Simulation summary

L21 Fe₂MnSi, (111) surface plane by r2SCAN => surface energy γ 2.4 J m-2
BaAgZnO₃ (Amm2) by r2SCAN => ρ 6.69 g/cc, energy relative to competing phases 53 meV/atom, E_coh 4.06 eV/atom, electronic density of states at the Fermi level N(E_F) 0.16 per eV per atom
CaReSiO₅ (C2/c) by r2SCAN => ρ 5.78 g/cc, energy relative to competing phases 78 meV/atom, E_coh 6.15 eV/atom
Sr₂RuIO₆ (P1̄) by r2SCAN => ρ 5.35 g/cc, energy relative to competing phases 42 meV/atom, E_coh 4.66 eV/atom, electronic density of states at the Fermi level N(E_F) 0.10 per eV per atom
La2GeS (R-3m) by r2SCAN with spin-orbit coupling => E_inv (r2SCAN, negative for inverted bands) -0.40 eV
Ti₂W₂C₃ (R3̄m), (011̄8) surface plane by r2SCAN => electron work function 4.2 eV
LaO₂ (C2/m) by r2SCAN (remark: the magnetic order is undecided) => maximum atomic magnetic moment μ_max 0.28 μB, saturation magnetisation μ_0M_s 0.08 T, energy change from FM to the most stable non-FM ordering 0.0 meV per magnetic atom
LiMnSe₂ (I4₁/amd) by r2SCAN => ρ 4.81 g/cc, E_coh 3.48 eV/atom, electronic density of states at the Fermi level N(E_F) 0.169 per eV per atom
SrLaMnSbO₆ (Pc) by r2SCAN+U => net moment per magnetic atom from an unconstrained noncollinear calculation 0.00 μB
Na₃TbHfO₅ (C2/m) by r2SCAN => ρ 6.29 g/cc, energy relative to competing phases 28 meV/atom
VPd2Au (I4/mmm) by LDA => enthalpy of formation -0.2 eV/atom
Fe₂Co₄AlGe (P4/mmm), transition: Curie by r2SCAN linear response, Monte Carlo => T_C (linear response) 1534 K
ScVMoO₇ (P1̄) by r2SCAN+rVV10 => enthalpy of formation -2.7 eV/atom
CuAuTa₂Se₅ (C2/m) by r2SCAN+rVV10 => ρ 8.66 g/cc, energy relative to competing phases 51 meV/atom, E_coh 4.89 eV/atom, electronic density of states at the Fermi level N(E_F) 0.21 per eV per atom
Cu2CoSiTe4 (I-42m) by HSE06 => calculated electronic band gap 1.2 eV
HfFeCo₂ (P4/mmm) by r2SCAN => maximum atomic magnetic moment μ_max 3.19 μB, saturation magnetisation μ_0M_s 1.18 T, magnitude of the spin polarisation of the Fermi-level density of states 8 %, energy change from FM to the most stable non-FM ordering 98 meV per magnetic atom